Computed values

RPBE + harmonic transition-state theory on rescaled r2SCAN geometries and vibrations run on Mo [Im-3m], C migration by the interstitial mechanism, under 1 bar each of CH4 and H2, as if the solution stayed dilute and no compound formed (remark: the same calculation in r2SCAN missed its lab check on diffusivities) finished: log10 of the permeability in atoms/(m s) (100 °C) = -20.8, log10 of the permeability in atoms/(m s) (400 °C) = 0.9, log10 of the permeability in atoms/(m s) (800 °C) = 11.2